MgCuP (Pnma, orthorhombic), biaxially strained by +2% in the (100) plane, cell otherwise fixed by PBE+D3 (remark: doubtful: the gap is so narrow that the bands may be crossed or inverted) -> computed energy gap 0.09 eV
LiNiGaCl<sub>6</sub> (P-31c, trigonal), with the lattice vectors of LiPdGaCl<sub>6</sub> by GGA-PBEsol -> computed energy gap 0.66 eV
Sr2HfSnO6 (I4/m) by HSE -> computed energy gap 5.89 eV
SiGe5N8 (R-3m) by HSE06@PBE -> computed energy gap 3.37 eV